Simulation summary

Ti in Fm-3m by spline MEAM (force field) → energy relative to hcp 38.72 meV per atom
Hf in P6/mmm by DFT-r2SCAN (remark: doubtful: it includes the strain energy of another functional's geometry) → energy relative to hcp 17.25 meV per atom